{"compound": "hcp holmium", "space_group": "P6₃/mmc", "method": "r2SCAN", "DOS(EF) [per eV per atom]": 0.85}